Computed values

Within HSE06, CuScS2 (space group I-42d) (on the lattice of CuInS2) is found to have a mean distance to the nearest neighbour of 2.389 Å and a mean distance from the Sc site to its 4 nearest neighbours of 2.453 Å. Within HSE06, CaN6 (space group Fddd) (on the lattice of SrN6) is found to have a mean distance to the nearest neighbour of 1.383 Å and a mean distance from the Ca site to its 8 nearest neighbours of 2.710 Å. Al3BP3Sb (space group Pmm2) (on the lattice of Al3BP3As) was studied in r²SCAN, where its mean distance to the nearest neighbour equals 2.266 Å and its mean distance from the Sb site to its 4 nearest neighbours equals 2.456 Å. Ba3FeBi2O9 (space group P-3m1) (+4.5% shear strain between [11-20] and [1-100]) was studied in r²SCAN, where its mean distance to the nearest neighbour equals 2.234 Å, its shortest distance from Fe to its first shell of neighbours equals 1.968 Å and its longest distance from Fe to its first shell of neighbours equals 2.068 Å. Within r²SCAN, fluorite-type PtSn2 (+2.4% biaxial strain in the (110) plane, other dimensions held) is found to have a mean distance to the nearest neighbour of 2.836 Å, a shortest distance from Pt to its first shell of neighbours of 2.836 Å and a longest distance from Pt to its first shell of neighbours of 2.869 Å. Within r²SCAN, W4Ru (space group I4/mmm) (on the lattice of W4Ag) is found to have a mean distance to the nearest neighbour of 2.748 Å and a mean distance from the Ru site to its 14 nearest neighbours of 2.947 Å. Sr2MnCdO2Se2 (space group Cm) (on the lattice of Sr2MnZnO2Se2) was studied in r²SCAN, where its mean distance to the nearest neighbour equals 2.243 Å and its mean distance from the Cd site to its first shell of neighbours equals 2.097 Å. Within r²SCAN, LuAl (space group Pm-3m) (+1.6% uniaxial strain along [001], other dimensions held) is found to have a mean distance to the nearest neighbour of 3.041 Å, a shortest distance from Al to its first shell of neighbours of 3.041 Å and a longest distance from Al to its first shell of neighbours of 3.041 Å. Ca2Pd3Si (space group R-3m) (+2% biaxial strain in the (11-20) plane, other dimensions held) was studied in r²SCAN, where its mean distance to the nearest neighbour equals 2.740 Å, its shortest distance from Ca to its first shell of neighbours equals 2.985 Å and its longest distance from Ca to its first shell of neighbours equals 3.409 Å. Within r²SCAN, HfTiSn2C4 (space group P3m1) (-3% biaxial strain in the (11-20) plane, other dimensions held) is found to have a mean distance to the nearest neighbour of 2.078 Å, a shortest distance from Hf to its first shell of neighbours of 2.113 Å and a longest distance from Hf to its first shell of neighbours of 2.126 Å. Within PBEsol, W2Co3Cu (space group R-3m) (on the lattice of Nb2Co3Cu) is found to have a mean distance to the nearest neighbour of 2.483 Å and a mean distance from the W site to its 16 nearest neighbours of 2.806 Å. Within HSE06, ordered Mg0.5Hg0.5Te (space group P-4m2) (+1% biaxial strain in the (001) plane, other dimensions held) is found to have a mean distance to the nearest neighbour of 2.828 Å, a shortest distance from Te to its first shell of neighbours of 2.818 Å and a longest distance from Te to its first shell of neighbours of 2.861 Å. Within r²SCAN, HgS (space group Fm-3m) (on the lattice of PbS) is found to have a mean distance to the nearest neighbour of 2.987 Å and a mean distance from the Hg site to its 6 nearest neighbours of 2.987 Å. Hf2Nb2CN3 (space group Pmmm) (on the lattice of Hf2Zr2CN3) was studied in PBEsol, where its mean distance to the nearest neighbour equals 2.246 Å and its mean distance from the Nb site to its 6 nearest neighbours equals 2.278 Å. Within r²SCAN, NaYBi2O6 (space group R3) (on the lattice of NaScBi2O6) is found to have a mean distance to the nearest neighbour of 2.144 Å and a mean distance from the Y site to its 6 nearest neighbours of 2.251 Å. Within r²SCAN, CaCoF6 (space group R-3m) (on the lattice of BaCoF6) is found to have a mean distance to the nearest neighbour of 1.983 Å and a mean distance from the Ca site to its 12 nearest neighbours of 2.810 Å.